| Crystal | Symmetry | Theory | Tuned fraction of short-range exact exchange [%] | Spatial spread of the Wannier orbital on which the hybrid functional is tuned [Å²] |
|---|---|---|---|---|
| orthorhombic Ru1 Si2 | No. 64 | an optimally tuned hybrid (PBE-based) | 6.3 | 1.98 |
| monoclinic Ca3 Ga2 N4 | No. 15 | an optimally tuned hybrid (PBE-based) | 18.2 | 1.80 |
| monoclinic Ag1 In1 Mg2 Se4 | No. 8 | an optimally tuned hybrid (PBE-based) | 33.2 | 2.39 |
| wurtzite-derived Mg2SbN3 | Cmc21 | an optimally tuned hybrid (PBE-based) | 23.2 | 1.56 |
| monoclinic O7 Pb1 Ti3 | No. 11 | an optimally tuned hybrid (PBE-based) | 19.1 | 2.07 |
| tetragonal Ba4 O10 Zr3 | No. 139 | an optimally tuned hybrid (PBE-based) | 24.1 | 1.74 |
| cubic Ge1 Si7 | No. 215 | an optimally tuned hybrid (PBE-based) | 20.6 | 2.13 |